DFT results

Within hybrid DFT (HSE06), the point defect Hf_Ga in 3C-GaP (charge -1, spin 1, about C3v symmetry, nucleus: Ga with 4 P at 2.34 to 2.37 Å, 3.88 Å from the atom with the most spin, mean of 3 alike) (remark: the isotropic part lacks core polarization) is found to have an isotropic hyperfine parameter a(⁶⁹Ga) of 112 MHz and a ⁶⁹Ga anisotropic hyperfine parameter b (A∥ = a + 2b) of 1.78 MHz.
Within DFT (r2SCAN), a Zn atom (bonded to 4 O; 3.43 Å from the defect) at an O vacancy holding one H (charge +1; as H on metal; the missing O was bonded to 1 In and 3 Zn; nearest metals In at 2.0 Å, Zn at 2.1 Å, Zn at 2.3 Å, Zn at 3.1 Å and Zn at 3.2 Å) in amorphous indium-zinc oxide (1:5 In:Zn) (remark: such values missed their lab check; a learned potential made the glass) is found to have a ⁶⁷Zn quadrupolar coupling constant C_Q of -6.9 MHz and an asymmetry ηQ of the quadrupole coupling tensor of 0.72.
the reaction Hf(CH3O)(MeCp)2(CH3)* + H* → Hf(CH3O)(MeCp)2* + CH4* on Si-terminated HfSi(210) (axes b < c < a) was studied in optB88-vdW//rev-vdW-DF2 (remark: the same calculation in rev-vdW-DF2 missed its lab check), where its activation energy relative to the separately adsorbed reactants equals 1.87 eV.
Hf on Si's site near the interface of HfO2 on Si(001) (2.7 Å into the Si from interface 2, the lower (001) face of Si against HfO2, at a site bonded to 4 Si) was studied in hybrid DFT (HSE06) (remark: one site in one model), where its net spin moment, q = +1 equals 1 Bohr magnetons, its shortest bond length of the Hf atom, to O, charge state +1 equals 2.205 angstrom, its intrinsic atomic orbital (IAO) partial charge of Hf in charge state +1 equals 0.97 e and its peak single-atom spin from Hirshfeld population analysis, on Si, in the +1 charge state equals 0.30 Bohr magnetons.
Within optB86b-vdW on r2SCAN geometries, the point defect Nb_i in Ti2N in P42/mnm (remark: not checked against measurements; it pushes an atom of Ti off its site) is found to have a heat of solution of Nb from bulk niobium of 5.22 eV.
Within r2SCAN molecular dynamics, the W PKA in WS2 (2H polytype, bonded to 6 S, 150-atom supercell at 0 K, r2SCAN+rVV10 lattice, recoil along [-1 0.73 0.27 -0.02], 55° off a bond direction, passing 0.8 Å from the W atom 3.1 Å ahead, single trajectory at 51.4 eV recoil) is found to have a displacement of the primary knock-on atom from its lattice site at 1058.75 fs of 1.22 angstrom and a displacement of the primary knock-on atom from its lattice site at 1586.44 fs of 2.17 angstrom.
Within r2SCAN+rVV10, t-phase HfO2 (P42/nmc) anion-doped with Se on 1.56% of the anion sublattice (supercell of Hf32O63Se, σij = 0 for all components) (remark: the tetragonal cell is distorted, and is tetragonal only on average) is found to have an average Bader charge of Hf of 2.72 e, an average Bader charge of O of -1.36 e and an average Bader charge of Se of -1.07 e.
Within r2SCAN+rVV10//rev-vdW-DF2, adsorbed SiBr2 on Sc–Si-terminated ScSi(010) (lattice constants ordered c < a < b) (remark: the same calculation in rev-vdW-DF2 missed its lab check) is found to have a ΔE_ads (negative for stable adsorption) of -3.65 eV and a formation energy E_f with respect to gaseous HBr, SiH4 and H2 of -3.59 eV.